Simulation summary

formula	symmetry	method	energy separation to the next conduction band at the CBM [eV]	smallest energy separation to the next band among states near the valence band maximum [eV]	hole effective mass in the lightest direction [m_0]	splitting between the spin-up and spin-down valence band maxima [eV]	splitting between the top two valence bands at the VBM [eV]
MgZn₄InGaO₈	R3m	DFT (r2SCAN)	1.15	0.00	1.34	0.00	0.00